First-principles data

## Sn2PbSi (R3m)
DFT-r2SCAN results
formation energy: 0.20 eV/atom

## B4PAsSb2 (I-42m)
DFT-PBEsol results
formation energy: 0.15 eV/atom

## LuScTi4Co6 (I4/mmm), at 2.5 GPa
PBEsol+DMFT results
largest lasting moment of a d shell in the paramagnet: 0.388 μB
largest instantaneous moment of a d shell: 1.615 μB
mass enhancement of the quasiparticles: 1.576

## TiRu3 (P6_3/mmc)
MACE-MPA-0 (machine-learned potential) results
formation energy: -0.23 eV/atom

## CaHfAu2 (P4/mmm)
PET-OMat-S (machine-learned potential) results
volume: 22.1 Å³/atom

## HgSnAs2 (I-42d)
DFT (LDA) results
lowest optical phonon at the zone centre (negative if imaginary): 24.92 cm⁻¹

## LaAgPt2Al2 (Cccm)
r²SCAN-L results
volume: 19.0 Å³/atom

## NaLi2Zr3Rh3Sn3 (Imm2), pressurized to 6 GPa
DFT-r2SCAN results
volume: 16.5 Å³/atom

## NiZnGe (P4/nmm)
DFT-r2SCAN results
density: 7.749 g/cm³
mean distance to the nearest neighbour: 2.456 Å
lattice constant a: 3.871 Å
lattice constant c: 5.627 Å
mean distance from the Zn site to its 10 nearest neighbours: 2.678 Å

## PbSi7C2Ge6 (Imm2)
r²SCAN+rVV10 results
calculated band gap: 0.00 eV

## TiAs2O6F2 (P-3m1)
SevenNet-0+D3(BJ) (machine-learned potential) results
formation energy: -1.86 eV/atom

## Sn3TiS2Se3 (P3m1)
rVV10 results
volume: 25.8 Å³/atom

## CaAuZn3 (I4mm)
DFT-HSE06 results
remark: without LO-TO splitting
highest zone-center phonon: 184 cm-1

## GaBr2I (P-1), at 4 GPa
r²SCAN+D3(BJ) results
remark: without LO-TO splitting
highest zone-center phonon: 324 cm-1

## Sr2AuAs (Fm-3m)
DFT-HSE06 results
formation energy: -1.01 eV/atom

## K2ZnGeCl6 (R3), ε_biax = +1.5% in the (10-10) plane
B3LYP results
volume: 36.2 Å³/atom